Q: What does r2SCAN+SOC give for the (100) surface of Ti3InN (space group C2/m) (13.3 Å film)?
A: The surface energy per unit area is 1.68 J/m2.

Q: What does GGA-PBEsol give for the (101) surface of Ca5PdAg4 (space group P4/mmm) (7.1 Å film)?
A: The surface energy per unit area is 0.80 J/m2.

Task: estimate the r2SCAN+D4+SOC result for the (11-20) surface plane of CsRbCd2P2 (space group P-3m1) (8.8 Å slab).
Answer: surface energy per unit area 0.48 J/m2

Task: estimate the HISS result for the (10-10) surface of La3CSb (space group P63/mmc) (12.1 Å film) (remark: doubtful: it includes the strain energy of another functional's geometry).
Answer: surface energy per unit area 0.54 J/m2

Task: estimate the r2SCAN+SOC result for the (100) surface plane of SrPdZnGe2 (space group I-4m2) (6.4 Å slab).
Answer: surface energy per unit area 1.03 J/m2

Q: What does PET-OMat-S (machine-learned potential) give for the (010) surface plane of Bi2AsS2 (space group C2/m) (4.0 Å slab)?
A: The surface energy per unit area is 0.30 J/m2.

Task: estimate the r2SCAN+rVV10 result for the (110) surface of Pt2Ni3 (space group I4/mmm) (7.6 Å film) (remark: doubtful: it includes the strain energy of another functional's geometry).
Answer: surface energy per unit area 2.53 J/m2

Q: What does PET-OMat-S (machine-learned potential) give for the (110) surface plane of Tl3In2I5 (space group C2/m) (9.2 Å slab)?
A: The surface energy per unit area is 0.10 J/m2.